With rVV10, we obtain for the point defect Lu_Ti in 1T-TiS2 (substituted fraction x = 1/9) a density of states within about 0.4 eV of the Fermi level of 0.205 states/eV per atom.

Calculations on the point defect Ta_Nb in cubic perovskite NbBaO3 [Pm-3m] (substituted fraction x = 1/7) with N12 yield a density of states within about 0.4 eV of the Fermi level of 0.253 states/eV per atom.

With N12, we obtain for Ga substituting for Co in Co2ZrSi2 [I4/mmm] (1 in 10) a density of states within about 0.4 eV of the Fermi level of 0.607 states/eV per atom.

Calculations on the point defect Va_Br^{×} in tetragonal VRb2Cl5Br [I4mm] (36 atoms/cell) with DFT-PBEsol yield a density of states within about 0.4 eV of the Fermi level of 0.448 states/eV per atom, a spin polarisation near the Fermi level of 99.57 %, a net spin moment of the cell of 5 μB and a largest spin moment on one atom of 1.197 μB.

Calculations on trigonal tantalum titanium tin selenide (TaTi2Sn2Se10) [P3m1] with optB88-vdW yield a density of states within about 0.4 eV of the Fermi level of 0.335 states/eV per atom.

With DFT-r2SCAN, we obtain for the point defect N_C (site 1 of 3) in monoclinic zirconium carbide (Zr6C5) [C2/m] (substituted fraction x = 1/15) a density of states within about 0.4 eV of the Fermi level of 0.265 states/eV per atom.

Calculations on the point defect Zr_Sc in tetragonal Rh5Sc2B2Ge [P4/mbm] (substituted fraction x = 1/8) with DFT-HSE06 yield a density of states within about 0.4 eV of the Fermi level of 0.181 states/eV per atom.

Calculations on the point defect Au_Pd (next to 1 In, 6 Pd and 7 Ti) in trigonal Ti-Pd-In compound Ti2Pd3In [P-3m1] (substituted fraction x = 1/18) with BEEF-vdW yield a density of states within about 0.4 eV of the Fermi level of 1.028 states/eV per atom.

Calculations on Mg3Y2Cu [R-3m] with DFT-r2SCAN yield a density of states within about 0.4 eV of the Fermi level of 0.814 states/eV per atom.

Calculations on Fe3CoPd2Ni6 [Pm] with r2SCAN+rVV10 yield a density of states within about 0.4 eV of the Fermi level of 0.562 states/eV per atom, a spin polarisation near the Fermi level of -49.96 % and a largest spin moment on one atom of 3.287 μB.

With DFT-PBEsol, we obtain for the point defect K_Y in AlB2-type YB2 (substituted fraction x = 1/8) a density of states within about 0.4 eV of the Fermi level of 0.385 states/eV per atom.

Calculations on orthorhombic Pt4Ni4Ru4TiTa3 [Immm] with vdW-DF2 yield a density of states within about 0.4 eV of the Fermi level of 0.753 states/eV per atom.

Calculations on the point defect Mn_Cu in tetragonal strontium iridium copper oxide (Sr2IrCuO6) [I4/m] (substituted fraction x = 1/5) with DFT-HSE06 (remark: not the ground state) yield a density of states within about 0.4 eV of the Fermi level of 0.077 states/eV per atom, a spin polarisation near the Fermi level of -99.94 %, a net spin moment of the cell of 22 μB and a largest spin moment on one atom of 3.418 μB.

With vdW-DF3-opt1, we obtain for Zr2CuAs4 [P-4m2] a density of states within about 0.4 eV of the Fermi level of 0.276 states/eV per atom.

Calculations on Ag2Cu7 [R-3] with r2SCAN+SOC yield a density of states within about 0.4 eV of the Fermi level of 0.285 states/eV per atom.

Calculations on the point defect Ni_Rh^{×} (site 1 of 2) in orthorhombic Ru-Rh-Ni-Al compound RuRh2NiAl4 [Amm2] (32 atoms/cell) with DFT-HSE06 yield a density of states within about 0.4 eV of the Fermi level of 0.250 states/eV per atom.

With DFT-PBEsol, we obtain for tetragonal Sr-Pd-Au-Ga compound Sr2Pd5AuGa2 [P4mm] a density of states within about 0.4 eV of the Fermi level of 0.353 states/eV per atom.

With DFT-r2SCAN, we obtain for a neutral Ni-on-Mg antisite in MgNi4As2 [P42/mnm] (28-atom cell) a density of states within about 0.4 eV of the Fermi level of 0.603 states/eV per atom.

With DFT-HSE06, we obtain for the point defect Vac_La^{×} (site 2 of 2) in monoclinic lanthanum scandium zirconium arsenide (La2ScZrAs4) [P2/m] (32 atoms/cell) a density of states within about 0.4 eV of the Fermi level of 0.134 states/eV per atom.

Calculations on the point defect Se_Te in orthorhombic Y4As3Te [Pmmm] (substituted fraction x = 1/4) with HSE12s yield a density of states within about 0.4 eV of the Fermi level of 0.211 states/eV per atom.

With DFT-PBEsol, we obtain for the point defect Zr_Ti^{×} (site 1 of 3) in rhombohedral zirconium titanium niobium nitride (ZrTi3NbN5) [R3m] (40 atoms/cell) a density of states within about 0.4 eV of the Fermi level of 0.383 states/eV per atom.

Calculations on the point defect Ge_Fe in CsCl-type FeSi (substituted fraction x = 1/16) with DFT-PBEsol yield a density of states within about 0.4 eV of the Fermi level of 0.601 states/eV per atom.

Calculations on W4Ir3RhNi16 [P-43m] with DFT-PBEsol yield a density of states within about 0.4 eV of the Fermi level of 1.039 states/eV per atom and an energy of mixing from WRhNi4 and WIrNi4 in the F-43m structure of 0.334 meV/atom.

Calculations on cubic Sr-Ca-Mg compound SrCa3Mg [Pm-3m] with PBEsol+U yield a density of states within about 0.4 eV of the Fermi level of 1.115 states/eV per atom.

With TASK, we obtain for trigonal Ca-Y-Al compound Ca3YAl8 [P3m1] a density of states within about 0.4 eV of the Fermi level of 0.441 states/eV per atom.

With r2SCAN+rVV10, we obtain for the point defect Mg_Ca (13-fold site) in tetragonal calcium indium oxide (Ca4In2O) [I41/amd] (substituted fraction x = 1/16) a density of states within about 0.4 eV of the Fermi level of 0.272 states/eV per atom.

Calculations on the point defect Vac_C^{×} (site 2 of 4) in triclinic MoSi3C4 [P1] (32 atoms/cell) with SCAN+rVV10 (remark: doubtful: the cells may differ in a second way, such as a distortion that only some of them made, so their differences needn't come from the stated change) yield a density of states within about 0.4 eV of the Fermi level of 0.249 states/eV per atom.

With MS2, we obtain for the point defect Al_Ga in tetragonal Sr-Mg-Zn-Ga compound SrMgZnGa2 [I-4m2] (doped with 25% aluminum) a density of states within about 0.4 eV of the Fermi level of 0.425 states/eV per atom.

With DFT-r2SCAN, we obtain for trigonal barium scandium bismuth oxide (Ba3Sc2BiO9) [P-3m1] a density of states within about 0.4 eV of the Fermi level of 0.593 states/eV per atom.

With DFT-PBEsol, we obtain for Ga substituting for In (12-fold site) in BaPt4In6 [P-6m2] (1 in 18) a density of states within about 0.4 eV of the Fermi level of 0.353 states/eV per atom.

Calculations on the point defect Vac_Ga^{×} (5-fold site) in orthorhombic Sr-Mg-Ga-Sn compound Sr2MgGa3Sn4 [C222] (30 atoms/cell) with DFT-r2SCAN yield a density of states within about 0.4 eV of the Fermi level of 0.361 states/eV per atom.

Calculations on the point defect Hf_La in orthorhombic La-Ir-In compound La2IrIn8 [Cmmm] (substituted fraction x = 1/6) with MS0 yield a density of states within about 0.4 eV of the Fermi level of 0.377 states/eV per atom.